Simulation summary

Task: estimate the rev-vdW-DF2 result for Ge4SSe2Te (space group Pm) (+2% uniaxial strain along [100]).
Answer: lattice constant a 4.552 Å, b-axis length 3.891 Å, length of lattice vector c 11.05 Å, crystal density 5.160 g/cm^3, mean nearest-neighbor separation 2.557 Å and shortest S–neighbor distance in the first coordination shell 2.413 Å

Task: estimate the PBE result for Li8S3O (space group Pm-3m).
Answer: lattice constant a 5.454 Å, crystal density 1.717 g/cm^3 and mean nearest-neighbor separation 2.262 Å

Q: What does r2SCAN give for BrCl$_2$CsSn (space group P4/mmm) (+2% biaxial strain in the (001) plane)?
A: The lattice constant a is 5.680 Å, the length of lattice vector c is 5.824 Å, the crystal density is 3.556 g/cm^3, the mean nearest-neighbor separation is 3.090 Å, the shortest Br–neighbor distance in the first coordination shell is 2.912 Å and the longest center-to-vertex distance in the Br coordination polyhedron is 2.912 Å.

Task: estimate the PBE+D3(BJ) result for Bi$_3$SeTe$_2$ (space group P3m1) (-1.6% biaxial strain in the (0001) plane).
Answer: lattice constant a 4.284 Å, length of lattice vector c 23.87 Å, crystal density 8.414 g/cm^3, mean nearest-neighbor separation 3.035 Å, shortest Bi–neighbor distance in the first coordination shell 2.891 Å and longest center-to-vertex distance in the Bi coordination polyhedron 3.248 Å

Task: estimate the PBE+U result for Li3Fe2CoO6 (space group C2/m).
Answer: lattice constant a 5.065 Å, b-axis length 8.788 Å, length of lattice vector c 5.121 Å and β angle of the conventional unit cell 108.9 °

Q: What does PBEsol give for HfTiCr2N4 (space group P2/m)?
A: The lattice constant a is 4.986 Å, the b-axis length is 3.055 Å, the length of lattice vector c is 5.275 Å, the crystal density is 8.536 g/cm^3, the mean nearest-neighbor separation is 2.084 Å and the β angle of the conventional unit cell is 110.7 °.

Task: estimate the PBE result for CuF$_4$Ni (space group Cmmm) (-1.5% uniaxial strain along [100]) (remark: doubtful).
Answer: lattice constant a 6.553 Å, b-axis length 6.798 Å, length of lattice vector c 3.136 Å, crystal density 4.713 g/cm^3, mean nearest-neighbor separation 2.002 Å and shortest F–neighbor distance in the first coordination shell 1.969 Å

Task: estimate the PBE result for CoGa$_5$In$_5$La$_2$ (space group I$\bar{4}$m2).
Answer: lattice constant a 4.541 Å, length of lattice vector c 30.02 Å, crystal density 6.756 g/cm^3, mean nearest-neighbor separation 2.778 Å, shortest In–neighbor distance in the first coordination shell 2.790 Å and longest center-to-vertex distance in the In coordination polyhedron 3.211 Å